r²SCAN predicts that SrIr3Ge2 in P6/mmm has an E_form of -0.56 eV/atom.

r²SCAN predicts that hexagonal Li2PdCu in P-6m2 has an E_form of -0.17 eV/atom.

r²SCAN predicts that NaPb4CuTe5 in I-4 has an E_form of -0.51 eV/atom.

r2SCAN+D4 predicts that monoclinic CuSe2Cl in P21/c has an E_form of -0.37 eV/atom.

r²SCAN gives Rb2BaNb2O7 in C2/m an E_form of -2.85 eV/atom.

r²SCAN predicts that LiSr2Be(B2O5)(BO3) in P21/c has an E_form of -2.91 eV/atom.

r2SCAN+rVV10 predicts that tetragonal Cs2Mg4In2P3 in I4/mmm has an E_form of -0.61 eV/atom.

r²SCAN predicts that monoclinic ScOF in P21/c has an E_form of -4.08 eV/atom.

r2SCAN+D4 gives triclinic NbO2Cl2 in P-1 an E_form of -2.04 eV/atom.

r²SCAN predicts that orthorhombic LiCaTl in Pnma has an E_form of -0.36 eV/atom.

r²SCAN gives TiTaH7As4O18 in P1 an E_form of -1.58 eV/atom.

r2SCAN+rVV10 gives orthorhombic CsRb2PtGe4 in Pmmn an E_form of -0.31 eV/atom.

When Cu2Se (phase not stated) is measured, the formation enthalpy is -59.4 kJ/mol (298 K). r2SCAN+rVV10 predicts that Cu2Se in P43212 has an E_form of -0.05 eV/atom.

r2SCAN+rVV10 predicts that trigonal In2HfS5 in P-3m1 has an E_form of -1.11 eV/atom.

r2SCAN+rVV10 predicts that monoclinic InNbOF4 in C2 has an E_form of -2.87 eV/atom.

r²SCAN gives cubic Sr2TaReO6 in Fm-3m an E_form of -2.76 eV/atom.

r²SCAN gives hexagonal BaSrTl6 in P-6m2 an E_form of -0.35 eV/atom.

HSE06+D3 gives TlInI2 in Amm2 an E_form of -0.58 eV/atom.

r2SCAN+rVV10 gives orthorhombic Hg2AsBr in Pmma an E_form of -0.24 eV/atom.

r2SCAN+rVV10 gives hexagonal Y2TcRuI in P63mc an E_form of -0.60 eV/atom.

r²SCAN predicts that triclinic KC2O3F3 in P1 has an E_form of -1.86 eV/atom.

r²SCAN gives tetragonal LaRu2Si2 in P4/nmm an E_form of -0.78 eV/atom.

r²SCAN predicts that rhombohedral Mg2BiI in R-3m has an E_form of -0.61 eV/atom.

r²SCAN gives perovskite SrVO3 an E_form of -3.04 eV/atom.

PBEsol predicts that cubic Sc3Sb in Pm-3m has an E_form of -0.53 eV/atom.

PBEsol gives hexagonal Sc2MoB6 in P6/mmm an E_form of -0.86 eV/atom.

r²SCAN gives cubic MgGa3 in Pm-3m an E_form of -0.04 eV/atom.

r²SCAN gives rhombohedral MgSn2WO6 in R3 an E_form of -2.08 eV/atom.

r²SCAN predicts that tetragonal SrCu2P4 in I4/mmm has an E_form of -0.46 eV/atom.

r²SCAN predicts that orthorhombic Ta3Ru2Pt in Pmma has an E_form of -0.42 eV/atom.

r²SCAN gives orthorhombic CsGaO2 in Pbca an E_form of -1.98 eV/atom.

r2SCAN+rVV10 gives rhombohedral LaHCl in R-3m an E_form of -1.69 eV/atom.